Computed values

Q: What does r²SCAN give for Sr2ZnN2 (space group I4/mmm)?
A: The density is 4.70 g/cm³, the energy above competing phases is -149 meV/atom and the cohesive energy is 3.65 eV/atom.

Task: estimate the GGA-PBE result for wakefieldite (CeVO4).
Answer: density 4.81 g/cm³, energy above competing phases -95 meV/atom, cohesive energy 6.69 eV/atom and states at Fermi level 0.95 per eV per atom
Measurements on CeVO4 (I41/amd) find a density of 4.8 g/cm³ (wakefieldite, zircon type, calculated from X-ray cell, natural mineral with small Pb content).